Relaxed structures from a DFT study of interstitial H near the interface of pseudomorphic Ge on Si(001)

They can include metastable forms and reference structures, such as a clean host or a free molecule. Learned potentials proposed many of the starting structures, and made any amorphous part.

A periodic cell (Ge120HSi120, net moment 1 μB), relaxed in r2SCAN:
241
Lattice="12.174 0 0 0 12.174 0 0 0 33.8162" pbc="T T T"
Ge 7.912 0.608 0.715
Ge 11.564 1.826 0.715
Ge 3.043 3.044 0.716
Ge 6.695 4.261 0.715
Ge 10.347 5.479 0.716
Ge 1.825 6.697 0.715
Ge 5.477 7.913 0.715
Ge 9.129 9.13 0.715
Ge 0.608 10.349 0.715
Ge 4.26 11.566 0.715
Ge 12.173 0.001 2.179
Ge 3.651 1.218 2.178
Ge 7.302 2.435 2.178
Ge 10.955 3.652 2.178
Ge 2.432 4.871 2.178
Ge 6.086 6.087 2.177
Ge 9.737 7.305 2.178
Ge 1.216 8.523 2.178
Ge 4.868 9.74 2.178
Ge 8.52 10.956 2.178
Ge 1.825 0.613 3.634
Ge 5.476 1.829 3.634
Ge 9.128 3.046 3.634
Ge 0.606 4.264 3.634
Ge 4.258 5.482 3.632
Ge 7.91 6.698 3.633
Ge 11.563 7.917 3.633
Ge 3.041 9.134 3.634
Ge 6.692 10.351 3.633
Ge 10.345 11.568 3.633
Ge 6.084 0.004 5.095
Ge 9.735 1.22 5.093
Ge 1.215 2.439 5.095
Ge 4.865 3.657 5.093
Ge 8.519 4.873 5.094
Ge 12.17 6.091 5.093
Ge 3.65 7.308 5.093
Ge 7.3 8.525 5.093
Ge 10.955 9.744 5.095
Ge 2.432 10.961 5.094
Ge 11.561 1.829 6.548
Ge 6.69 4.267 6.549
Ge 1.824 6.7 6.548
Ge 9.126 9.137 6.548
Ge 7.909 0.614 6.552
Ge 3.041 3.05 6.553
Ge 10.344 5.485 6.55
Ge 5.475 7.919 6.552
Ge 0.607 10.354 6.552
Ge 4.257 11.571 6.553
Ge 12.171 0.007 8.013
Ge 3.649 1.224 8.015
Ge 7.296 2.443 8.011
Ge 10.952 3.657 8.008
Ge 2.431 4.878 8.015
Ge 6.082 6.093 8.013
Ge 9.733 7.314 8.011
Ge 1.218 8.526 8.01
Ge 4.866 9.746 8.015
Ge 8.517 10.963 8.013
Ge 1.823 0.616 9.472
Ge 5.474 1.834 9.473
Ge 9.123 3.056 9.463
Ge 0.603 4.262 9.466
Ge 4.258 5.488 9.473
Ge 7.906 6.709 9.469
Ge 11.564 7.917 9.463
Ge 3.04 9.136 9.471
Ge 6.692 10.356 9.472
Ge 10.344 11.573 9.467
Ge 6.083 0.009 10.936
Ge 9.729 1.231 10.921
Ge 1.216 2.444 10.936
Ge 4.863 3.662 10.936
Ge 8.519 4.885 10.928
Ge 12.162 6.088 10.925
Ge 3.651 7.315 10.94
Ge 7.294 8.532 10.94
Ge 10.959 9.745 10.923
Ge 2.432 10.964 10.934
Ge 7.914 0.615 12.386
Ge 11.553 1.835 12.379
Ge 3.042 3.05 12.399
Ge 6.694 4.28 12.384
Ge 10.341 5.486 12.393
Ge 1.814 6.691 12.376
Ge 5.47 7.933 12.407
Ge 9.138 9.132 12.377
Ge 0.605 10.35 12.386
Ge 4.259 11.567 12.392
Ge 12.16 0.011 13.836
Ge 7.31 2.455 13.839
Ge 1.209 8.514 13.836
Ge 8.527 10.954 13.835
Ge 3.652 1.221 13.857
Ge 10.958 3.66 13.851
Ge 2.433 4.883 13.858
Ge 6.08 6.1 13.861
Ge 9.726 7.312 13.857
Ge 4.858 9.761 13.883
Ge 1.798 0.641 15.293
Ge 5.481 1.873 15.293
Ge 9.131 3.053 15.307
Ge 0.605 4.278 15.311
Ge 4.251 5.508 15.32
Ge 7.9 6.713 15.32
Ge 11.559 7.921 15.302
Ge 3.003 9.149 15.308
Ge 6.711 10.382 15.308
Ge 10.345 11.569 15.3
Ge 6.148 0.075 16.743
Ge 2.335 10.977 16.744
Ge 9.755 1.228 16.77
Ge 1.224 2.459 16.776
Ge 4.861 3.676 16.778
Ge 8.518 4.879 16.776
Ge 12.167 6.101 16.774
Ge 3.645 7.34 16.79
Ge 7.278 8.544 16.787
Ge 10.936 9.74 16.77
H 4.77 10.035 17.061
Si 4.351 11.286 17.975
Si 7.941 0.626 18.185
Si 11.579 1.827 18.175
Si 3.062 3.003 18.186
Si 6.701 4.247 18.179
Si 10.347 5.478 18.179
Si 1.826 6.684 18.178
Si 5.473 7.91 18.209
Si 9.119 9.124 18.177
Si 0.571 10.346 18.189
Si 12.168 0.001 19.544
Si 3.688 1.113 19.455
Si 7.31 2.43 19.544
Si 10.959 3.649 19.532
Si 2.443 4.848 19.526
Si 6.093 6.068 19.531
Si 9.738 7.302 19.536
Si 1.22 8.516 19.534
Si 8.518 10.952 19.534
Si 4.882 9.694 19.621
Si 1.858 0.591 20.861
Si 5.463 1.792 20.862
Si 9.135 3.043 20.899
Si 0.617 4.248 20.89
Si 4.265 5.46 20.89
Si 7.915 6.686 20.896
Si 11.569 7.907 20.894
Si 3.031 9.113 20.928
Si 6.711 10.343 20.928
Si 10.342 11.563 20.898
Si 1.231 2.412 22.235
Si 4.87 3.624 22.236
Si 6.091 0.003 22.261
Si 9.738 1.214 22.259
Si 8.527 4.866 22.259
Si 0.004 6.076 22.252
Si 3.651 7.279 22.262
Si 7.317 8.508 22.266
Si 10.958 9.734 22.255
Si 2.429 10.954 22.259
Si 7.914 0.609 23.62
Si 11.576 1.815 23.605
Si 3.047 3.028 23.605
Si 6.694 4.246 23.604
Si 10.354 5.47 23.616
Si 1.826 6.678 23.62
Si 5.48 7.901 23.614
Si 9.14 9.118 23.622
Si 0.607 10.344 23.617
Si 4.263 11.556 23.612
Si 3.654 1.207 24.973
Si 7.306 2.432 24.978
Si 10.964 3.641 24.97
Si 2.437 4.851 24.973
Si 6.088 6.073 24.969
Si 9.748 7.295 24.98
Si 1.22 8.513 24.972
Si 4.871 9.73 24.972
Si 8.524 10.95 24.974
Si 12.173 12.168 24.976
Si 1.827 0.601 26.334
Si 5.479 1.82 26.333
Si 9.135 3.039 26.332
Si 0.612 4.249 26.335
Si 4.263 5.468 26.331
Si 7.915 6.685 26.33
Si 11.572 7.906 26.338
Si 3.045 9.123 26.332
Si 6.697 10.34 26.332
Si 10.348 11.56 26.335
Si 9.739 1.213 27.694
Si 1.219 2.426 27.696
Si 4.871 3.645 27.694
Si 8.526 4.864 27.694
Si 0.005 6.078 27.695
Si 3.654 7.296 27.691
Si 7.306 8.513 27.69
Si 10.959 9.734 27.694
Si 2.436 10.949 27.693
Si 6.088 12.167 27.692
Si 7.913 0.604 29.053
Si 11.565 1.821 29.054
Si 3.044 3.038 29.054
Si 6.698 4.256 29.052
Si 10.351 5.474 29.054
Si 1.829 6.69 29.053
Si 5.479 7.907 29.051
Si 9.131 9.125 29.051
Si 0.61 10.343 29.054
Si 4.261 11.56 29.052
Si 3.653 1.212 30.413
Si 7.304 2.43 30.413
Si 10.957 3.648 30.414
Si 2.436 4.865 30.414
Si 6.088 6.082 30.412
Si 9.74 7.301 30.413
Si 1.218 8.517 30.413
Si 4.87 9.734 30.411
Si 8.522 10.952 30.412
Si 0 12.169 30.414
Si 1.826 0.607 31.774
Si 5.478 1.823 31.774
Si 9.13 3.041 31.774
Si 0.609 4.259 31.774
Si 4.262 5.476 31.774
Si 7.913 6.693 31.773
Si 11.566 7.911 31.774
Si 3.044 9.128 31.773
Si 6.695 10.345 31.773
Si 10.347 11.562 31.773
Si 9.738 1.215 33.128
Si 1.217 2.433 33.129
Si 4.869 3.65 33.129
Si 8.521 4.868 33.129
Si -0.001 6.085 33.129
Si 3.652 7.303 33.129
Si 7.304 8.52 33.128
Si 10.956 9.737 33.129
Si 2.434 10.955 33.128
Si 6.087 12.172 33.128

A periodic cell (Ge120HSi120, charge -1), relaxed in r2SCAN:
241
Lattice="12.174 0 0 0 12.174 0 0 0 33.8162" pbc="T T T"
Ge 7.91 0.614 0.719
Ge 11.563 1.831 0.719
Ge 3.042 3.048 0.718
Ge 6.693 4.266 0.72
Ge 10.346 5.484 0.718
Ge 1.824 6.7 0.719
Ge 5.476 7.918 0.721
Ge 9.128 9.136 0.719
Ge 0.606 10.352 0.718
Ge 4.259 11.569 0.72
Ge 12.171 0.003 2.181
Ge 3.65 1.222 2.182
Ge 7.302 2.44 2.182
Ge 10.955 3.658 2.181
Ge 2.434 4.873 2.181
Ge 6.085 6.092 2.184
Ge 9.737 7.309 2.182
Ge 1.216 8.526 2.182
Ge 4.867 9.743 2.184
Ge 8.517 10.962 2.183
Ge 1.823 0.609 3.636
Ge 5.476 1.83 3.638
Ge 9.129 3.05 3.636
Ge 0.609 4.263 3.637
Ge 4.258 5.482 3.641
Ge 7.912 6.701 3.639
Ge 11.563 7.917 3.638
Ge 3.041 9.133 3.64
Ge 6.693 10.352 3.642
Ge 10.344 11.571 3.638
Ge 6.082 0.004 5.1
Ge 9.738 1.225 5.095
Ge 1.215 2.434 5.095
Ge 4.868 3.655 5.099
Ge 8.521 4.874 5.098
Ge 0.004 6.09 5.095
Ge 3.65 7.307 5.102
Ge 7.302 8.525 5.101
Ge 10.951 9.743 5.096
Ge 2.432 10.959 5.099
Ge 7.912 0.618 6.551
Ge 11.565 1.826 6.557
Ge 3.041 3.037 6.552
Ge 6.695 4.263 6.556
Ge 10.354 5.479 6.55
Ge 1.824 6.699 6.561
Ge 5.476 7.916 6.56
Ge 9.128 9.134 6.559
Ge 0.602 10.352 6.553
Ge 4.258 11.566 6.559
Ge 0.002 0.002 8.019
Ge 3.649 1.218 8.021
Ge 7.299 2.436 8.018
Ge 10.961 3.656 8.015
Ge 2.432 4.862 8.01
Ge 6.084 6.087 8.018
Ge 9.747 7.302 8.01
Ge 1.213 8.531 8.015
Ge 4.868 9.741 8.021
Ge 8.517 10.967 8.011
Ge 1.829 0.596 9.483
Ge 5.479 1.811 9.481
Ge 9.132 3.049 9.467
Ge 0.612 4.262 9.48
Ge 4.254 5.465 9.469
Ge 7.922 6.692 9.464
Ge 11.563 7.92 9.478
Ge 3.028 9.156 9.474
Ge 6.692 10.378 9.473
Ge 10.342 11.57 9.47
Ge 9.734 1.224 10.93
Ge 1.223 2.43 10.935
Ge 4.872 3.641 10.932
Ge 8.517 4.865 10.932
Ge 0.007 6.094 10.939
Ge 3.638 7.306 10.897
Ge 7.311 8.532 10.897
Ge 10.947 9.748 10.938
Ge 2.494 10.982 10.968
Ge 6.022 12.156 10.967
Ge 5.491 7.87 12.315
Ge 7.896 0.606 12.366
Ge 11.564 1.827 12.391
Ge 3.056 3.011 12.4
Ge 6.696 4.247 12.394
Ge 10.346 5.48 12.387
Ge 1.837 6.7 12.398
Ge 9.118 9.128 12.394
Ge 0.618 10.367 12.367
Ge 4.332 11.352 12.517
Ge 3.682 1.144 13.813
Ge 7.304 2.42 13.845
Ge 2.44 4.854 13.846
Ge 6.081 6.082 13.843
Ge 1.192 8.541 13.839
Ge 8.533 10.98 13.839
Ge 0.013 0.005 13.852
Ge 10.954 3.655 13.851
Ge 9.727 7.298 13.853
Ge 4.993 9.368 14.143
H 5.436 8.036 15.06
Ge 1.843 0.638 15.296
Ge 5.46 1.842 15.296
Ge 9.122 3.048 15.304
Ge 0.604 4.277 15.306
Ge 4.25 5.496 15.306
Ge 7.898 6.706 15.308
Ge 11.552 7.921 15.305
Ge 10.357 11.574 15.304
Ge 2.948 9.15 15.365
Ge 6.761 10.418 15.365
Ge 6.09 0.052 16.791
Ge 9.738 1.225 16.77
Ge 1.215 2.45 16.767
Ge 4.857 3.666 16.764
Ge 8.518 4.88 16.768
Ge 12.168 6.099 16.775
Ge 3.614 7.31 16.782
Ge 7.327 8.544 16.782
Ge 10.952 9.747 16.776
Ge 2.404 11 16.793
Si 7.919 0.631 18.192
Si 11.564 1.834 18.174
Si 3.039 3.052 18.178
Si 6.688 4.271 18.169
Si 10.342 5.484 18.177
Si 1.813 6.688 18.2
Si 5.471 7.927 18.152
Si 9.142 9.13 18.2
Si 0.594 10.363 18.191
Si 4.259 11.575 18.177
Si 12.161 0.012 19.543
Si 3.648 1.224 19.533
Si 7.305 2.456 19.54
Si 10.955 3.659 19.533
Si 2.424 4.866 19.547
Si 6.08 6.104 19.52
Si 9.749 7.307 19.546
Si 1.209 8.528 19.538
Si 4.868 9.742 19.527
Si 8.523 10.967 19.538
Si 1.822 0.616 20.896
Si 5.475 1.837 20.893
Si 9.129 3.06 20.9
Si 0.602 4.26 20.905
Si 4.259 5.487 20.89
Si 7.907 6.704 20.89
Si 11.567 7.919 20.907
Si 3.041 9.138 20.891
Si 6.691 10.357 20.89
Si 10.338 11.58 20.905
Si 6.083 0.009 22.252
Si 9.732 1.232 22.262
Si 1.212 2.437 22.263
Si 4.867 3.663 22.254
Si 8.518 4.884 22.258
Si 0.001 6.092 22.263
Si 3.649 7.312 22.252
Si 7.301 8.531 22.252
Si 10.951 9.749 22.26
Si 2.431 10.962 22.254
Si 7.906 0.618 23.617
Si 11.56 1.833 23.622
Si 3.041 3.052 23.616
Si 6.692 4.269 23.615
Si 10.345 5.489 23.619
Si 1.827 6.702 23.618
Si 5.475 7.921 23.612
Si 9.125 9.139 23.617
Si 0.605 10.355 23.617
Si 4.257 11.573 23.613
Si 12.17 0.006 24.979
Si 3.649 1.225 24.975
Si 7.299 2.444 24.977
Si 10.953 3.661 24.978
Si 2.434 4.876 24.978
Si 6.084 6.096 24.975
Si 9.736 7.314 24.978
Si 1.215 8.529 24.976
Si 4.866 9.747 24.974
Si 8.516 10.965 24.976
Si 1.823 0.616 26.336
Si 5.474 1.834 26.337
Si 9.127 3.051 26.337
Si 0.606 4.269 26.337
Si 4.259 5.486 26.337
Si 7.909 6.703 26.336
Si 11.563 7.921 26.337
Si 3.041 9.138 26.335
Si 6.691 10.355 26.336
Si 10.343 11.571 26.337
Si 6.083 0.007 27.696
Si 9.736 1.224 27.696
Si 1.214 2.442 27.696
Si 4.867 3.659 27.697
Si 8.518 4.877 27.696
Si 12.171 6.095 27.697
Si 3.649 7.312 27.696
Si 7.301 8.529 27.696
Si 10.953 9.746 27.697
Si 2.432 10.964 27.696
Si 7.91 0.615 29.056
Si 11.562 1.833 29.056
Si 3.04 3.051 29.056
Si 6.693 4.267 29.057
Si 10.345 5.485 29.056
Si 1.823 6.703 29.056
Si 5.475 7.92 29.056
Si 9.127 9.136 29.056
Si 0.606 10.355 29.056
Si 4.258 11.572 29.056
Si 12.172 0.006 30.416
Si 3.649 1.224 30.416
Si 7.302 2.441 30.416
Si 10.953 3.659 30.416
Si 2.432 4.876 30.416
Si 6.084 6.094 30.416
Si 9.736 7.31 30.416
Si 1.215 8.529 30.416
Si 4.867 9.746 30.416
Si 8.519 10.963 30.416
Si 1.824 0.615 31.777
Si 5.476 1.832 31.777
Si 9.127 3.049 31.777
Si 0.606 4.267 31.777
Si 4.258 5.484 31.777
Si 7.91 6.701 31.777
Si 11.562 7.919 31.776
Si 3.041 9.136 31.777
Si 6.693 10.353 31.777
Si 10.345 11.571 31.776
Si 6.084 0.005 33.132
Si 9.736 1.223 33.132
Si 1.215 2.441 33.132
Si 4.867 3.658 33.132
Si 8.519 4.875 33.132
Si 12.172 6.093 33.132
Si 3.65 7.31 33.133
Si 7.302 8.527 33.133
Si 10.954 9.745 33.132
Si 2.433 10.962 33.132

A periodic cell (Ge120HSi120, charge -1), relaxed in r2SCAN:
241
Lattice="12.174 0 0 0 12.174 0 0 0 33.8162" pbc="T T T"
Ge 7.913 0.609 0.713
Ge 11.566 1.827 0.713
Ge 3.043 3.045 0.712
Ge 6.696 4.262 0.712
Ge 10.348 5.478 0.711
Ge 1.827 6.697 0.713
Ge 5.479 7.914 0.712
Ge 9.131 9.131 0.712
Ge 0.609 10.349 0.713
Ge 4.261 11.566 0.713
Ge 12.17 -0.001 2.175
Ge 3.647 1.218 2.174
Ge 7.3 2.434 2.173
Ge 10.953 3.652 2.174
Ge 2.431 4.87 2.175
Ge 6.082 6.086 2.174
Ge 9.734 7.302 2.172
Ge 1.213 8.521 2.175
Ge 4.866 9.738 2.174
Ge 8.518 10.956 2.174
Ge 1.821 0.609 3.63
Ge 5.471 1.827 3.628
Ge 9.125 3.043 3.627
Ge 0.604 4.26 3.63
Ge 4.256 5.479 3.631
Ge 7.908 6.695 3.629
Ge 11.559 7.91 3.627
Ge 3.039 9.13 3.63
Ge 6.691 10.347 3.629
Ge 10.344 11.564 3.629
Ge 6.075 0 5.083
Ge 9.732 1.216 5.085
Ge 1.21 2.433 5.087
Ge 4.862 3.651 5.088
Ge 8.514 4.867 5.086
Ge 12.167 6.085 5.087
Ge 3.644 7.303 5.088
Ge 7.295 8.52 5.087
Ge 10.946 9.733 5.083
Ge 2.427 10.954 5.087
Ge 7.901 0.61 6.537
Ge 11.556 1.824 6.543
Ge 3.035 3.041 6.544
Ge 6.688 4.26 6.545
Ge 10.339 5.475 6.542
Ge 1.818 6.694 6.544
Ge 5.469 7.912 6.545
Ge 9.121 9.129 6.543
Ge 0.598 10.34 6.537
Ge 4.252 11.564 6.544
Ge 3.642 1.215 8.004
Ge 7.295 2.432 8.002
Ge 10.944 3.649 8.002
Ge 2.424 4.866 8.003
Ge 6.077 6.085 8.003
Ge 9.727 7.3 8.001
Ge 1.204 8.519 8.003
Ge 4.857 9.737 8.004
Ge 8.5 10.957 7.993
Ge 12.156 12.163 7.994
Ge 1.808 0.593 9.447
Ge 10.321 11.571 9.447
Ge 5.47 1.822 9.46
Ge 9.119 3.041 9.462
Ge 0.595 4.258 9.457
Ge 4.251 5.472 9.458
Ge 7.902 6.693 9.461
Ge 11.55 7.911 9.458
Ge 3.03 9.128 9.46
Ge 6.682 10.346 9.46
Ge 9.724 1.214 10.922
Ge 1.193 2.414 10.896
Ge 4.861 3.646 10.917
Ge 8.511 4.868 10.921
Ge 12.158 6.083 10.916
Ge 3.635 7.297 10.912
Ge 7.293 8.52 10.919
Ge 10.919 9.743 10.897
Ge 2.42 10.953 10.917
Ge 6.075 12.171 10.922
Ge 3.022 3.008 12.343
Ge 0.565 10.362 12.343
Ge 7.9 0.605 12.384
Ge 11.554 1.821 12.378
Ge 6.687 4.256 12.381
Ge 10.336 5.476 12.383
Ge 1.812 6.689 12.372
Ge 5.462 7.909 12.368
Ge 9.114 9.13 12.382
Ge 4.248 11.564 12.379
Ge 3.645 1.215 13.843
Ge 7.295 2.433 13.844
Ge 10.94 3.646 13.839
Ge 2.393 4.822 13.796
Ge 6.079 6.092 13.83
Ge 9.72 7.302 13.842
Ge 1.155 8.533 13.791
Ge 4.869 9.733 13.83
Ge 8.509 10.954 13.845
Ge 12.163 12.171 13.841
Ge 4.238 5.392 15.221
Ge 2.972 9.192 15.217
Ge 1.82 0.606 15.298
Ge 5.472 1.825 15.302
Ge 9.12 3.039 15.301
Ge 0.592 4.248 15.297
Ge 7.896 6.687 15.302
Ge 11.548 7.913 15.298
Ge 6.682 10.349 15.304
Ge 10.34 11.564 15.301
Ge 3.287 7.189 16.468
Ge 6.097 0.006 16.771
Ge 9.74 1.218 16.769
Ge 1.211 2.429 16.763
Ge 4.862 3.648 16.779
Ge 8.504 4.863 16.767
Ge 12.127 6.069 16.756
Ge 7.374 8.545 16.762
Ge 10.982 9.749 16.765
Ge 2.445 10.965 16.775
H 4.591 7.616 17.444
Si 7.922 0.611 18.181
Si 11.566 1.826 18.176
Si 3.036 3.035 18.173
Si 6.695 4.256 18.177
Si 10.318 5.471 18.184
Si 1.755 6.67 18.185
Si 9.17 9.146 18.185
Si 0.626 10.356 18.174
Si 4.278 11.569 18.175
Si 5.786 8.008 18.424
Si 0.011 0.003 19.534
Si 3.661 1.218 19.533
Si 7.313 2.435 19.535
Si 10.962 3.652 19.532
Si 2.448 4.864 19.529
Si 9.749 7.306 19.536
Si 1.231 8.532 19.529
Si 8.533 10.963 19.536
Si 6.146 6.047 19.598
Si 4.896 9.798 19.595
Si 1.837 0.609 20.896
Si 5.488 1.828 20.896
Si 9.142 3.045 20.899
Si 0.619 4.264 20.892
Si 4.269 5.478 20.901
Si 7.957 6.691 20.934
Si 11.583 7.912 20.894
Si 3.052 9.13 20.9
Si 6.728 10.377 20.93
Si 10.359 11.571 20.896
Si 6.107 0.023 22.287
Si 9.751 1.223 22.261
Si 1.231 2.438 22.255
Si 4.884 3.653 22.261
Si 8.557 4.863 22.286
Si 0.017 6.088 22.257
Si 3.668 7.307 22.261
Si 7.319 8.528 22.27
Si 10.969 9.74 22.255
Si 2.445 10.959 22.259
Si 7.934 0.624 23.637
Si 11.579 1.831 23.618
Si 3.056 3.045 23.618
Si 6.712 4.264 23.623
Si 10.378 5.476 23.635
Si 1.84 6.698 23.617
Si 5.493 7.917 23.624
Si 9.146 9.134 23.625
Si 0.62 10.35 23.617
Si 4.273 11.57 23.622
Si 0.011 0.002 24.977
Si 3.661 1.22 24.978
Si 7.322 2.445 24.986
Si 10.979 3.651 24.988
Si 2.448 4.87 24.978
Si 6.101 6.089 24.977
Si 9.755 7.306 24.981
Si 1.229 8.523 24.977
Si 4.88 9.742 24.979
Si 8.535 10.96 24.98
Si 1.836 0.611 26.339
Si 5.49 1.828 26.335
Si 9.147 3.051 26.344
Si 0.628 4.261 26.345
Si 4.274 5.479 26.336
Si 7.926 6.698 26.336
Si 11.579 7.916 26.34
Si 3.053 9.133 26.338
Si 6.707 10.35 26.335
Si 10.36 11.569 26.338
Si 6.096 0.001 27.697
Si 9.749 1.221 27.699
Si 1.229 2.434 27.702
Si 4.879 3.652 27.698
Si 8.533 4.875 27.702
Si 0.011 6.089 27.698
Si 3.661 7.305 27.696
Si 7.314 8.524 27.697
Si 10.967 9.742 27.698
Si 2.442 10.958 27.697
Si 7.921 0.611 29.056
Si 11.574 1.829 29.057
Si 3.055 3.044 29.058
Si 6.705 4.263 29.056
Si 10.358 5.483 29.058
Si 1.836 6.698 29.055
Si 5.487 7.915 29.054
Si 9.139 9.133 29.055
Si 0.617 10.35 29.056
Si 4.269 11.567 29.055
Si 0.005 0.001 30.416
Si 3.659 1.217 30.415
Si 7.31 2.435 30.413
Si 10.962 3.654 30.415
Si 2.44 4.87 30.415
Si 6.092 6.088 30.413
Si 9.745 7.307 30.415
Si 1.223 8.523 30.415
Si 4.874 9.739 30.413
Si 8.527 10.958 30.413
Si 1.831 0.61 31.776
Si 5.484 1.827 31.774
Si 9.135 3.045 31.773
Si 0.613 4.263 31.775
Si 4.265 5.48 31.774
Si 7.918 6.697 31.773
Si 11.57 7.916 31.776
Si 3.048 9.132 31.775
Si 6.7 10.349 31.773
Si 10.352 11.567 31.774
Si 6.089 0 33.128
Si 9.741 1.218 33.128
Si 1.219 2.435 33.127
Si 4.871 3.652 33.127
Si 8.523 4.87 33.127
Si 0.002 6.087 33.128
Si 3.654 7.304 33.128
Si 7.306 8.522 33.127
Si 10.958 9.74 33.128
Si 2.437 10.956 33.128
